Calculated properties

amorphous In-Ga-Zn oxide (In:Ga:Zn = 1:1:2), In atom (bonded to 4 O; to 5 O without the defect; 2.91 Å from the defect) at an O vacancy (charge 0; the missing O was bonded to 3 In and 1 Zn; nearest metals In at 1.8 Å, Zn at 1.8 Å, In at 2.2 Å, In at 2.9 Å and Zn at 3.7 Å) by r2SCAN (remark: such values missed their lab check, which had only other elements; a learned potential made the glass) => ¹¹⁵In nuclear quadrupole coupling constant (C_Q) -393 MHz, quadrupolar asymmetry parameter η_Q 0.62
amorphous GaZnO_x (Ga/Zn = 1/1), O atom (bonded to 2 Ga and 2 Zn at 1.86 to 2.23 Å), sample 1, generated by quenching, no defect introduced by r²SCAN with semicore states (remark: such values missed their lab check; a learned potential made the glass) => C_Q(¹⁷O) 4.33 MHz
gallium mononitride, N-site Si (SiN), spin state with total moment 1 μB for defect charge +4 and 0 μB for defect charge +3, metastable form of the defect at charge +4 by DD-r²SCAN (remark: it has rearranged away from the named sites; one charge is never the lowest (negative U); the same atoms are lower as another defect; an unsure charge correction; such values missed their lab check) => photon energy of vertical emission on electron capture at charge +4, if radiative 2.09 eV, vertical photoionization energy for electron emission from charge state +3 3.44 eV, vertical luminescence energy for valence-band hole capture, initial defect charge +3 0.25 eV, vertical valence-band-to-defect transition energy, initial charge +4 1.60 eV
w-GaN:Gd with Gd at 8.33% of cation sites, (0001) film with ε_xx = ε_yy = -2% in the film plane, one Ga44Gd4N48 SQS supercell, all dipoles reversed together via the layered hexagonal structure by LDA => half of the polarisation reversal 2P_s along the c-axis 138.6 μC/cm2
cleavage of the SiO(OH)–F bond in gas-phase SiOF(OH) by CCSD(T)//ωB97X-D3(BJ) (remark: not checked against measurements) => bond strength (BDE, 0 K) 6.36 eV
bare Ru(0001), ordered monolayer of the carboxylic acid C13H26O2 (R-COOH → RCOO* + ½ H2, R = dodecyl), 4.54 molecules per nm², 2 per cell by r²SCAN+rVV10 on rev-vdW-DF2 geometries (remark: this kind of calculation missed its lab check; such changes were mostly too negative) => Φ_coated − Φ_uncoated -1.50 eV
TiSi2 (space group Fddd), free-standing 1.7 nm thick (001) film, with a the shortest axis and c the longest, 8 atomic layers, with 5.1 N atoms/nm² adsorbed in an ordered layer on the top face, 300 K, current along [100] by RPBE on rescaled r²SCAN geometries (remark: not checked against measurements; functionals differ widely on its moments) => conductance per unit width in the ballistic limit (Fermi energy shifted by -0.2 eV) 10.9 G₀/nm, conductance per unit width in the ballistic limit (Fermi energy shifted by -0.1 eV) 10.9 G₀/nm, conductance per unit width in the ballistic limit (Fermi energy shifted by +0.1 eV) 10.8 G₀/nm, conductance per unit width in the ballistic limit (Fermi energy shifted by +0.2 eV) 11.6 G₀/nm
gaseous ZnEt(CF3), name: ethyl(trifluoromethyl)zinc by r²SCAN-D4//ωB97X-D3(BJ) (remark: this method's mean absolute error is over its lab check's limit) => vertical ionization energy 9.41 eV
Si3Ge (P-4m2) containing 1.5×10²¹ As atoms/cm³ in place of 4.17% of the Si atoms, ordered alloy, periodic array of neutral dopants, site beside 2 Si and 2 Ge, at the undoped r2SCAN lattice, site symmetry mm2, no spin-orbit coupling by HSE06 on r²SCAN geometries (remark: this method missed its lab check; another form is close in energy, and other methods may prefer it) => c-axis optical effective mass of the undoped host at the same electron density in the rigid-band approximation 0.470 mₑ, conductivity effective mass perpendicular to c (pristine host, rigid-band model, same electron density) 0.435 mₑ
reactant complex of the gas-phase abstraction Cu(iPr-amd) + CH3 → Cu(CH3CH(CH3)NC(CH3)NC(CH3)CH3) + CH4, doublet; iPr-amd: N,N'-diisopropylacetamidinate by ωB97M-V//ωB97X-D3(BJ) (remark: not checked against measurements) => H − H(separated reactants) at 298 K -98.1 kJ mol⁻¹
bare cobalt(0001), reaction MoO2Cl2 → MoO2Cl* + Cl*, cell footprint 0.84 nm², gas pressure set to 10 Pa by transition-state theory on r²SCAN+rVV10 (remark: this method missed its lab check on sticking probabilities; an upper limit; no saddle was found) => log10 of the reaction probability per surface collision at 250 °C 0.0
Ta at the coincidence interface of Ru(0001) with Ta-terminated WC-type TaN(0001), area per solute 1.01 nm², supercell with 16:13 surface cells, rotation angle 13.9°, in-plane strains in TaN of 2.2% and 2.2% by RPBE (remark: not checked against measurements; an idealized interface, with no sites tried inside the TaN) => minimum segregation energy over all sites, relative to a substitutional site in bulk Ru (negative if bound) -0.20 eV
amorphous GaZnO_x (Ga/Zn = 2/1), O atom (bonded to 1 Ga and 2 Zn; to 2 Ga and 2 Zn without the defect; 3.23 Å from the defect) at an O vacancy (charge +2; the missing O was bonded to 2 Ga and 1 Zn; nearest metals Zn at 2.6 Å, Ga at 2.9 Å, Ga at 3.0 Å, Ga at 3.1 Å and Ga at 3.2 Å) by r2SCAN (remark: such values missed their lab check; a learned potential made the glass; the sign means little, as η is near 1) => C_Q(¹⁷O) -3.59 MHz, quadrupolar asymmetry parameter η_Q 0.93
monoclinic hafnium zirconate (space group Pc), migration of the C interstitial, an ordered alloy, path: the lowest for long-range travel along one line, charge +4 by PBEsol (remark: a rival form or path lies close; not checked against measurements) => pressure derivative of the migration barrier, dE_m/dP -2.7 Å3, rate of change of the diffusion barrier with equibiaxial tensile strain in the (001) plane 22 meV/%, strain derivative of the migration barrier for uniaxial stress along [100] (tensile strain positive) 20 meV/%
Ta(NH)Br(ads) → TaNBr(ads) + H(ads) on ε-TaN(10-11) (N termination) by RPBE//rev-vdW-DF2 => E_TS − E_IS, with the adsorbed reactant as initial state 0.97 eV
clean (111) surface of iridium, O atom (in O3Ru; bonded to Ru) of reacted RuO4 (split into O3Ru (on Ir) and O (on Ir)), θ = 0.98 nm⁻² by PBEsol ΔSCF on r²SCAN+rVV10 geometries (remark: not checked against measurements; other products may be lower) => O 1s CLS vs. Ru-bonded O in gas-phase RuO4 (WF of the adsorbate-free surface added) -4.21 eV